{"formula": "CaCuP", "sg": "P63/mmc", "xc": "optB86b-vdW", "remark": "doubtful: it includes the strain energy of another functional's geometry", "energy of formation [eV per atom]": -0.92}
{"formula": "tetragonal CoNiSi₄", "sg": "P4/nmm", "xc": "DFT-PBE", "remark": "doubtful: it includes the strain energy of another functional's geometry", "energy of formation [eV per atom]": -0.43}